{"compound": "Cs5N8O8Sc12", "space_group": "P2/m, no. 10", "method": "r²SCAN+rVV10", "magnetization M [Bohr magnetons per atom]": 0.00}
{"compound": "Sr2Al2Ge3", "space_group": "C2/m", "method": "DFT-r2SCAN", "magnetization M [Bohr magnetons per atom]": 0.00}
{"compound": "GaGeNi6", "space_group": "Fm-3m, no. 225", "method": "DFT-r2SCAN", "magnetization M [Bohr magnetons per atom]": 0.16}
{"compound": "GdRu2Si", "space_group": "Cmcm, no. 63", "method": "DFT-r2SCAN", "remark": "the magnetic order is undecided", "magnetization M [Bohr magnetons per atom]": 0.00}
{"compound": "K3C6O2N8H", "space_group": "C2/c", "method": "DFT-r2SCAN", "magnetization M [Bohr magnetons per atom]": 0.00}
{"compound": "As15B2Ge2In13S64", "space_group": "P1, no. 1", "method": "r²SCAN+rVV10", "magnetization M [Bohr magnetons per atom]": 0.00}
{"compound": "Pt4HgCdB2", "space_group": "I-42m", "method": "DFT-PBEsol", "magnetization M [Bohr magnetons per atom]": 0.00}
{"compound": "SnTeZr", "space_group": "P4/nmm, no. 129", "method": "r²SCAN+rVV10", "magnetization M [Bohr magnetons per atom]": 0.00}
{"compound": "AsLaO3", "space_group": "P2_1/c, no. 14", "method": "DFT-HSE06", "magnetization M [Bohr magnetons per atom]": 0.00}
{"compound": "MnCoPtAl", "space_group": "P4/nmm", "method": "DFT-r2SCAN", "magnetization M [Bohr magnetons per atom]": 1.25}
{"compound": "Ni2RhSi6", "space_group": "Immm, no. 71", "method": "DFT-r2SCAN", "magnetization M [Bohr magnetons per atom]": 0.00}
{"compound": "BaOSnTh", "space_group": "P4/nmm, no. 129", "method": "r²SCAN+rVV10", "magnetization M [Bohr magnetons per atom]": 0.00}
{"compound": "Dion–Jacobson phase CsNb3O10Sr2", "method": "DFT-r2SCAN", "magnetization M [Bohr magnetons per atom]": 0.00}
{"compound": "O3SrTe", "space_group": "P2_1/m, no. 11", "method": "r²SCAN+rVV10", "magnetization M [Bohr magnetons per atom]": 0.00}
{"compound": "Hg4Ti6Ta4O25", "space_group": "P-1", "method": "r²SCANh", "magnetization M [Bohr magnetons per atom]": 0.00}
{"compound": "Al12BaCd4S12Se8Te", "space_group": "Fmm2, no. 42", "method": "r²SCAN+rVV10", "magnetization M [Bohr magnetons per atom]": 0.00}
{"compound": "ErInZn", "space_group": "P6_3mc, no. 186", "method": "DFT-r2SCAN", "remark": "4f moments left out", "magnetization M [Bohr magnetons per atom]": 0.00}
{"compound": "AsNi2Te2", "space_group": "P6_3/mmc, no. 194", "method": "DFT-r2SCAN", "magnetization M [Bohr magnetons per atom]": 0.00}
{"compound": "H5Zr3", "space_group": "C2/m, no. 12", "method": "DFT-r2SCAN", "magnetization M [Bohr magnetons per atom]": 0.00}
{"compound": "perovskite GaO3Y", "space_group": "Pnma, no. 62", "method": "r²SCAN+rVV10", "magnetization M [Bohr magnetons per atom]": 0.00}
{"compound": "V2O5", "space_group": "Fdd2", "method": "DFT-PBEsol", "magnetization M [Bohr magnetons per atom]": 0.00}
{"compound": "Al2MoSi2Ti", "space_group": "P4/mmm, no. 123", "method": "DFT-r2SCAN", "magnetization M [Bohr magnetons per atom]": 0.00}
{"compound": "MgPd7Si2", "space_group": "I4/mmm, no. 139", "method": "DFT-r2SCAN", "magnetization M [Bohr magnetons per atom]": 0.00}
{"compound": "Sn12Ge3IrO31F", "space_group": "Fmm2", "method": "DFT-HSE06", "magnetization M [Bohr magnetons per atom]": 0.00}